Crystal & Symmetry & System & Theory & Remark & Result \\
\hline
tetragonal AgIn$_{4}$ & I4/mmm & - & GGA-PBEsol & - & Voigt–Reuss–Hill shear modulus 6.54 GPa; aggregate Young's modulus Y (VRH) 18.83 GPa; second-order elastic constant C$_{11}$ 62.65 GPa; second-order elastic constant C$_{12}$ 47.84 GPa; second-order elastic constant C$_{13}$ 44.97 GPa; second-order elastic constant C$_{33}$ 64.14 GPa \\
Sc$_{2}$NiAs & - & thin film exposing the (010) face, about 9 Å thick (on the ordered crystal's own axes), with Pt for the outermost Ni & PBEsol+DMFT & - & long-time d-shell moment in the paramagnet (maximum over sites) 0.056 μ_B; maximum instantaneous local moment of a d shell 1.018 μ_B; mass enhancement m*/m 1.027 \\
orthorhombic ScHfNi & Pnma & (001) facet, 3.8 Å film & HSE & - & mean density of states in a window of roughly ±0.2 eV centred on E$_{F}$ 0.959 states/eV per atom \\
RhPt2Ni2Al5 & P4/mmm & (110) surface, 8.3 Å film & HSE & doubtful: it includes the strain energy of another functional's geometry & γ$_{surf}$ 1.5 J/m² \\
HfMnIr2 & Fm-3m & (110) surface, 4.4 Å film & r²SCAN & - & γ$_{surf}$ 2.1 J/m² \\
orthorhombic Ti$_{2}$TaGe$_{6}$ & C222 & (001) facet, 20.2 Å film & PET-OMAD-S (machine-learned potential) & - & γ$_{surf}$ 1.5 J/m² \\
tetragonal Mg$_{4}$ZrZn$_{5}$ & P4/mmm & (110) facet, 9.1 Å film & r2SCAN+D3(BJ) & - & work function φ 3.8 eV \\
trigonal BaTaRhO$_{6}$ & P312 & - & HSE & - & maximum atom-resolved spin moment 1.232 μ_B \\